{"formula": "rhombohedral Y6NbSe12", "sg": "R-3", "xc": "r²SCAN", "E_form [eV/atom]": -1.78}
{"formula": "tetragonal SiTe2", "sg": "I4/mcm", "xc": "MACE-MPA-0 (machine-learned potential)", "E_form [eV/atom]": 0.30}